DFT results

[HISS] O vacancy with 2 added F atoms near the monoclinic HfO2(001)/amorphous SiO2 interface, 0.2 Å into the monoclinic HfO2 from interface 1 (remark: one site in one model; a metastable level in HSE06; includes a wider rearrangement of the stack; the same calculation in HSE06 missed its lab check): 0/-1 transition energy with respect to the valence-band top of monoclinic HfO2 = 6.12 eV, -1/-2 transition energy with respect to the valence-band top of monoclinic HfO2 = 5.94 eV